First-principles data

r2SCAN gives an In atom (neighbours O at 2.07, 2.14, 2.20 and 2.21 Å; H at 1.81 Å; nearest metal Zn at 2.94 Å; 1.81 Å from the defect) at interstitial H (charge -1; as H on metal; nearest metals In at 1.8 Å, Zn at 2.3 Å, Zn at 2.6 Å, Zn at 2.7 Å and In at 3.2 Å) in amorphous In-Zn oxide (In:Zn = 1:1) (remark: not checked against measurements; a learned potential made the glass; usually not the lowest form at this charge; without the cell's charged background, about 0.2 eV higher per unit of positive charge; with the core hole its sign may differ) an initial-state In 1s binding-energy shift (relative to its element's mean in the defect-free film) of -0.36 eV and an initial-state In 1s binding-energy shift (relative to the same atom without the defect) of -0.61 eV. transition-state theory on PBE0-D3(BJ) gives the gas-phase reaction SnH3(OEt) → SnH4 + MeCHO (remark: not checked against measurements) a log10 of the high-pressure rate constant in s⁻¹ (200 °C) of -9.6, a log10 of the high-pressure rate constant in s⁻¹ (300 °C) of -5.5 and a log10 of the high-pressure rate constant in s⁻¹ (400 °C) of -2.7. r2SCAN+rVV10 gives one NH3 molecule in densified amorphous SiO2 (remark: not checked against measurements; the glass is a bond-switching model; in some cells a lower path may be missing, or one of the path's saddles is unconfirmed, so the barrier may be too low) a barrier to permeation (highest point of the easiest path through the glass, relative to the free gas, median over 5 cells) of 0.93 eV, a barrier to permeation with zero-point energy (highest point of the easiest path through the glass, relative to the free gas, median over 5 cells) of 1.11 eV, a barrier to diffusion (highest point of the easiest path through the glass, relative to the lowest site, median over 5 cells) of 1.54 eV and a barrier to diffusion with zero-point energy (highest point of the easiest path through the glass, relative to the lowest site, median over 5 cells) of 1.58 eV. HSE06 predicts that Os on Zr's site in monoclinic ZrO2 [P21/c] (in its lowest form at each charge) (remark: the supercell may bias an open shell's anisotropy; not checked against measurements) has a slope of the formation energy with tensile biaxial strain in the (001) plane (charge 0) of 99 meV/% and a slope of the formation energy with tensile strain under uniaxial stress along [100] (charge 0) of 10 meV/%. HSE06 on r2SCAN geometries predicts that As on Ge's site at the intrinsic stacking fault on (111) in Ge [Fd-3m] (charge +1) (remark: not checked against measurements) has a segregation energy (on the site nearest the fault plane, negative if bound) of -0.025 eV. LDA predicts that (Zn, Hf)-codoped w-AlN with Zn on 16.7% and Hf on 16.7% of cation sites (stress-free, one quasi-random Al32Zn8Hf8N48 cell) (remark: the same calculation in r2SCAN+rVV10 missed its lab check) has an optical permittivity perpendicular to c of 5.47 and an optical permittivity along c of 5.74. DLPNO-CCSD(T)/CBS//B3LYP-D4 plus ωB97M-V/SMD solvation with no outer waters gives the aqueous equilibrium [In(H2O)6]³⁺ + C3H5NO2S²⁻ ⇌ [In(C3H5NO2S)(H2O)4]⁺ + 2 H2O (ligand, in any protonation state: L-cysteinate) (remark: the same calculation in ωB97M-V/SMD missed its lab check; the method's mean absolute error on like measurements is 9.5 log units) a log10 of the binding constant at 25 °C of 39.4. r2SCAN+rVV10 predicts that an M-phase (P21/c) Hf0.5Zr0.5O2 (010) film with 6 layers of metal ions and vacuum on both sides (Hf and Zr in alternate planes, with 2 HF taken up on each face per 27 Å² cell) (remark: not checked against measurements) has a surface stress along the cell's 5.11 Å edge (positive if tensile) of -0.98 N/m, a surface stress perpendicular to the cell's 5.11 Å edge (positive if tensile) of -1.22 N/m and a magnitude of the shear surface stress along the cell's 5.11 Å edge of 0.48 N/m. ωB97M-V/SMD//B3LYP-D4 gives the NH3-aided aqueous reaction of water with the InP model cluster In(OH)2(H2O)-PH2 that breaks the In–P bond (3 further explicit waters, etchant at 1 mol/L, an alternative to the lowest path found, a path on which the metal first binds the new group) (remark: this method missed its lab check; the metal has fewer neighbors than in many solids, so may react far more easily than its film; the metal may hold too few waters; ωB97M-V's barriers on metals are below measured ones) a Gibbs energy barrier at 25 °C (largest rise from the reactants or any minimum reached first) of 108.0 kJ/mol. r2SCAN+rVV10 gives monoclinic (P21/c) HfO2 with Al on 6.25% of the cation sites and compensating vacancies on 1.56% of the O sites (clamped to the polar phase's (111) plane at +2% biaxial strain, in its own lowest orientation, one quasi-random Hf30Al2O63 cell) a density of 10.131 g/cm³ and an effective polar phonon frequency of 331 cm-1. r2SCAN predicts that H at the Mo(110)/TaN(0001) coincidence interface with Ta-terminated WC-type TaN (most stable site, one solute atom per 1.05 nm², matched at 15:14 surface cells, rotated by 0.4°, TaN strained by 1.4% and -0.7%) (remark: an idealized interface, with no sites tried inside the TaN) has a shortest H-Ta distance from the solute of 1.99 Å, a shortest H-Mo distance from the solute of 2.03 Å, a Bader charge of the H solute of -0.65 e and a Voronoi volume of the H solute of 9.5 Å³. r2SCAN + transition-state theory with r2SCAN vibrations predicts that substitutional V on the Al sublattice paired with a single Al vacancy in VAl3 [No. 139] (D022 structure) (remark: this method missed its lab check on diffusion in compounds; uses lower magnetic states in which it wasn't relaxed) has a log10 of the defect's own diffusion coefficient in cm²/s at 300 °C (along c) of -13.8.